1. 4H-SiC, P_{Si}-C_{Si} pair, 4H polytype, charge -1, C1 symmetry, atom: the defect's C, with 3 C as neighbours: DFT (r2SCAN) (remark: further local modes may be missing) largest wavenumber from the one-atom partial Hessian (rest of the lattice frozen) 757 cm^-1, Einstein-oscillator wavenumber ν̃_E for one atom vibrating along its second-stiffest axis in an otherwise rigid lattice 741 cm^-1, lowest principal Einstein frequency of the atom with the rest of the lattice held fixed 475 cm^-1